First-principles data

Cr2GaC in R3m by PET-OMat-S (machine-learned potential) (remark: without LO-TO splitting) -> top zone-centre optical mode 673 cm⁻¹
tetragonal IrPtSn4 in P4/mmm by DFT-PBEsol (remark: without LO-TO splitting) -> top zone-centre optical mode 183 cm⁻¹
tetragonal Ca2LaNi in P4mm by DFT-PBEsol (remark: without LO-TO splitting) -> top zone-centre optical mode 173 cm⁻¹
hexagonal Nb4InB2P in P-6m2 by DFT-PBEsol (remark: without LO-TO splitting) -> top zone-centre optical mode 640 cm⁻¹